A neutral La vacancy (V_La) in cubic Co4LaCa (F-43m) (vs. pure elements, 24 atoms/cell) was studied in HSE06 (remark: doubtful: it includes the strain energy of another functional's geometry), where its E_f equals -2.4 eV. Within SevenNet-l3i5 (machine-learned potential), a neutral He interstitial (He_i) in cubic CoFe15 (Pm-3m) (32-site supercell, μ_Fe at the Fe-rich limit) is found to have an E_f of 3.2 eV. Within SG4, a neutral Ta vacancy (Vac_Ta) (site 1 of 2) in tetragonal V3Ta2HfC6 (P4mm) (vs. pure elements, 48 atoms/cell) (remark: doubtful: it includes the strain energy of another functional's geometry) is found to have an E_f of 5.4 eV. A neutral B interstitial (B_i) in β-B3Si (32-site supercell, μ_B at the B-rich limit) was studied in PBEsol, where its E_f equals 3.5 eV. Within rVV10, neutral Te on the Ti site (Te_Ti) in rhombohedral VTi3Te8 (R-3m) (vs. pure elements, 24 atoms/cell) is found to have an E_f of 3.2 eV. A neutral Ba vacancy (V_Ba) (14-fold site) in monoclinic BiBa4TeO (P2_1/m) (vs. pure elements, 28 atoms/cell) was studied in PET-OMat-S (machine-learned potential), where its E_f equals 0.0 eV. Within r²SCAN, a neutral Ca vacancy (V_Ca) in hexagonal CaSrNI (P6_3mc) (vs. pure elements, 32 atoms/cell) is found to have an E_f of 4.8 eV. A neutral S-on-Sn antisite (site 4 of 4) in Pb2Sn4S3Se3 (P3m1) (36-atom cell, from the pure elements) was studied in r²SCAN (remark: doubtful: it includes the strain energy of another functional's geometry), where its E_f equals 1.4 eV. Within HSE06, a neutral Sb vacancy in CuSnSb (P3m1) (27-atom cell, from the pure elements) (remark: doubtful: it includes the strain energy of another functional's geometry) is found to have an E_f of 1.1 eV. Within PBEsol, a neutral Ta vacancy (V_Ta) (next to 2 Mo and 6 Ta) in cubic MoTa7 (Im-3m) (32-site supercell, μ_Ta at the Ta-rich limit) is found to have an E_f of 3.3 eV. Within PBEsol, a neutral Sn vacancy (V_Sn) in orthorhombic SnPdCu2 (Pmn2_1) (vs. pure elements, 32 atoms/cell) is found to have an E_f of 2.2 eV. A neutral As vacancy (V_As) (site 4 of 5) in monoclinic B6As5Sb (Pm) (vs. pure elements, 48 atoms/cell) was studied in r2SCAN+D3(BJ)-ATM (remark: doubtful: it includes the strain energy of another functional's geometry), where its E_f equals 5.9 eV. A neutral N vacancy (V_N) (site 3 of 5) in monoclinic Al2Ga4N5P (Cm) (vs. pure elements, 36 atoms/cell) was studied in PET-OMat-S (machine-learned potential), where its E_f equals 3.5 eV. Within optB86b-vdW, neutral Ge on the Ru site (Ge_Ru) in cubic ordered RuGe0.5Si0.5 (Fm-3m) (vs. pure elements, 32 atoms/cell) (remark: doubtful: it includes the strain energy of another functional's geometry) is found to have an E_f of 4.2 eV. A neutral Y vacancy (next to 5 Ga and 3 Zn) in Y3ZnGa2 (P-3m1) (36-atom cell, from the pure elements) was studied in r2SCAN+rVV10, where its E_f equals 2.2 eV. Neutral Mg on the Zn site (Mg_Zn) (site 2 of 2) in orthorhombic Zn2MgO3 (Pmn2_1) (vs. pure elements, 48 atoms/cell) was studied in LDA (remark: doubtful: it includes the strain energy of another functional's geometry), where its E_f equals -2.1 eV.